First-principles data

| Formula | Symmetry | System | Theory | Result | measured |
|---|---|---|---|---|---|
| LiInSiTe₄ | I4̄, tetragonal | - | r2SCAN+rVV10 | mean atomic volume 33.2 Å^3/atom | - |
| B₂O₃ | C2, monoclinic | - | DFT-r2SCAN | crystallographic density Dx 1.74 g/cm³; E_coh per atom 6.69 eV/atom | B2O3 (amorphous): density = 1812 kg/m³ (298 K); B2O3 (phase not stated): cohesive energy = 3145.7 kJ/mol (298.15 K, enthalpy of atomisation at 298 K) |
| KAg2VS4 | I-42m | - | DFT-r2SCAN | crystallographic density Dx 3.84 g/cm³; E_coh per atom 3.67 eV/atom | - |
| CsPd₃Bi₄Sb | P6mm, hexagonal | no spin | DFT-r2SCAN | crystallographic density Dx 8.47 g/cm³; E_coh per atom 3.06 eV/atom; N(EF) 0.243 per eV per atom | - |